Computed values

- InScLi2S4 in #10: hybrid DFT (HSE06) calculated lowest direct bandgap 2.52 eV, calculated band gap with SOC 2.27 eV